crystal, space group, functional, electron effective mass m* [m_0]
trigonal HgMg5S4Se2, P3m1, r2SCAN, 0.27